Simulation summary

Crystal	Space group	Case	Theory	Remark	Result
amorphous Si3N4 with 4.3 F and 4.3 NH per nm²	-	etch step (*N)2SiF2 + ClF3(g) → (*N)SiF3 + *N(ClF2) (ClF3 breaking the Si-N back bond; once the site has reacted with 1 HF), at the Si that starts bonded to F at 1.58, F at 1.58, N at 1.72 and N at 1.74 Å, whose 1.72 Å bond breaks, 1.16 nm² cell	RPBE//r2SCAN+rVV10	not checked against measurements; one patch of a glass that a learned potential made; one site of one small amorphous model; the surface is metastable, as it has a lower form	adsorption energy E_ads before reaction (negative = exothermic) 0.06 eV; net energy change from non-interacting reactants to product at the preferred site among those tested -1.49 eV
Mo diffusion along the coincidence interface of Rh(111) with Si-terminated 3C-SiC(111)	-	matched at 4:3 surface cells, rotated by 30°, SiC strained by 0.7% and 0.7%	r²SCAN	this method missed its lab check; an idealized interface	total activation energy for diffusion along [-101] 3.47 eV; total activation energy for diffusion along [1-21] 3.47 eV; activation energy difference relative to bulk diffusion, along the easiest direction -0.46 eV; difference between grain-boundary and bulk activation energies plus segregation energy (lowest-barrier direction) -0.53 eV
amorphous phase of WO3	-	one He atom, at one cell's bottleneck, centred 4.13 Å from the nearest atom of the undisturbed glass, closest contact He to O 4.14 Å	r2SCAN+rVV10	not checked against measurements; a learned potential made the glass; its cells are open ones, with large voids; the barrier is only a lower bound for its path; a lower path may be missing; the top is approximate, as no saddle converged	permeation barrier (highest point on the lowest-barrier path through the glass, relative to the free gas) -0.01 eV; migration energy Em (deepest site to the peak of the lowest-barrier path across the glass) 0.01 eV; zero-point energy correction to the permeation barrier 0.01 eV
wurtzite ZnO	-	V_{O}-Ag_{Zn} pair, net spin 1 μB at charge 0 and 0 μB at charge -1	r2SCAN + one-dimensional multiphonon theory with HSE06 coupling	one charge is never the lowest (negative U); near or past the s-wave limit, so it only shows fast capture; such values missed their lab check badly, and real capture can be far faster	direct multiphonon electron capture cross-section at 300 K, charge state 0 1.3e-13 cm²
4H polytype SiC(11-20), adsorbed Cl coverage 7.5 nm⁻² on the initially clean surface	-	removal of one surface atom as CCl4(g), 1.07 nm² cell	rev-vdW-DF2//r2SCAN+rVV10	not checked against measurements; an upper bound	removal energy of the most easily removed site found, with surface species providing any ligands 7.58 eV
H3PO4-mediated Si–O bond scission in the SiO2 model cluster SiF3-OSi(OH)3 in water	-	6 further explicit waters, etchant at 1 mol/L, associative path	LC-ωPBE-D3(BJ)/SMD//B3LYP-D4	this method missed its lab check	Gibbs energy change ΔG for forming the prereaction complex from the separated reactants at 25 °C 19.5 kJ/mol; free energy of intermediate 1 (adduct) at 25 °C with respect to the separated reactants 10.9 kJ/mol; ΔG(separated reactants → transition state 2) for forming the Si–O bond at 25 °C 24.3 kJ/mol; relative Gibbs energy of the adduct INT2 (25 °C, separated reactants as zero) 4.9 kJ/mol; relative Gibbs energy of the third transition state (hydrogen transfer, 25 °C, separated reactants = 0) 23.2 kJ/mol; ΔG(INT3, adduct) vs. separated reactants at 25 °C 16.7 kJ/mol
CH4 on an initially clean (110) surface of IrO2	-	coverage 0.83 per nm², intact	vdW-DF2	the same calculation in r2SCAN+rVV10 missed its lab check; the thin slab distorts	adsorption energy (negative if bound) -0.43 eV
first reaction intermediate formed when the HF2⁻ ion cleaves the Si-Ge bond of SiH2(GeH3)-GeH3 (a model cluster for SiGe) in aqueous solution	-	2 further explicit waters, etchant at 1 mol/L, associative path; at this point: adduct	B3LYP-D4/C-PCM	-	Si–Ge distance to the leaving group 2.543 angstrom; silicon–fluorine distance in the new bond 1.849 angstrom; bond angle between the newly attached and departing groups 177 deg
reaction CH2CHCH* + O* → CH2CCH* + OH* on the Rh(100) surface	-	-	harmonic transition-state theory on optB88-vdW//rev-vdW-DF2	the same calculation in rev-vdW-DF2 missed its lab check on barriers	base-10 logarithm of the per-site forward rate constant in s⁻¹ at 200 °C and unit coverages 0.5; base-10 logarithm of the per-site forward rate constant in s⁻¹ at 300 °C and unit coverages 2.7; base-10 logarithm of the per-site forward rate constant in s⁻¹ at 400 °C and unit coverages 4.2; log10 of the backward rate constant in site⁻¹ s⁻¹ at 300 °C and unit coverages -0.2
N2 on Ru(0001) at an initial Cp coverage of 1.9 nm⁻²	-	1.59 nm² cell	rev-vdW-DF2	-	Bader net charge Q_ads -0.35 e; adsorption-induced work function change 0.16 eV; top harmonic vibrational frequency of the adsorbed species 2047 1/cm
amorphous InGaZnO_x (In/Ga/Zn molar ratio 1/1/4)	-	In atom (with a share of the trapped electrons; neighbours O at 2.08, 2.09 and 2.12 Å; nearest metal In at 2.77 Å; 3.54 Å from the defect) at interstitial H (charge -1; as a hydroxyl; nearest metals Zn at 2.5 Å, Zn at 2.5 Å, In at 2.7 Å, Zn at 2.7 Å and Zn at 2.8 Å)	r²SCAN	not checked against measurements; a learned potential made the glass; metals trap two of the electrons, and in HSE06 such forms are almost never as stable as charge +1; includes a lasting rearrangement of the glass; without the cell's charged background, about 0.2 eV higher per unit of positive charge; with the core hole its sign may differ	In 1s binding energy shift in the initial-state approximation, relative to the In mean in the pristine film 0.20 eV; initial-state indium 1s core-electron binding energy minus that of the same atom without the defect 0.57 eV
monoclinic ZrO2	P21/c	Ag_{Zr} center, charge -2, spin 1/2, about C1 symmetry, nucleus: Zr with 7 O at 1.99 to 2.28 Å, 3.71 Å from the atom with the most spin	DD-PBE0 on HSE06 geometries	not checked against measurements	quadrupole interaction constant eQV_zz/h for zirconium-91 -24.4 MHz